{"compound": "exchange reaction NbBr5(g) + SiH2I2(g) → NbBr4I(g) + SiH2BrI(g)", "method": "ωB97X-D3(BJ)", "Nb–Br interatomic distance for the bond that reacts in the first reactant [Å]": 2.45, "Mayer bond order in reactant 1 of the Nb–Br bond involved in the reaction": 1.16, "net charge on the Nb atom in reactant 1 by Hirshfeld partitioning [e]": 0.61, "Si–I bond length (reacting bond, second reactant) [Å]": 2.41, "second-reactant Mayer bond order for the Si–I bond that undergoes reaction": 1.18, "Hirshfeld charge on Si in the second reactant [e]": 0.24}